[PBEsol] rhombohedral perovskite potassium niobate: static dielectric constant κ = 46; vs expt.: KNbO3 (Amm2): static permittivity = 700 (293 K, approximate value)
[rMS-RPBEl] BiIn6Ba2Sb (Amm2): average DOS within approximately ±0.2 eV of the Fermi level = 0.411 states/eV per atom